We ran r2SCAN meta-GGA on monoclinic CoRuSb4 (space group P2/m) and found that its bulk modulus B0 is 114 GPa.
We ran r²SCAN+rVV10 on black elemental phosphorus (space group Cmce) and found that its bulk modulus B0 is 35 GPa. As measured, P (Cmce) has a bulk modulus of 30.4 GPa (black, 298 K, isothermal).